bare (100) face of TiN, surface Ti atom (bonded to 5 N, and to Cl of the adsorbate; level with the adsorbate-free surface's top heavy atom; one of 5 alike) beside the adsorbed product of the step WCl5 → WCl4* + Cl*, coverage 0.86 per nm² by r²SCAN+rVV10 (remark: may be in another magnetic state; the product may have lower forms) → distance from Ti to its nearest bonded N neighbour 2.05 Å, length of the longest titanium–nitrogen bond 2.19 Å, distance from surface Ti to the bonded Cl atom of the adsorbate 2.48 Å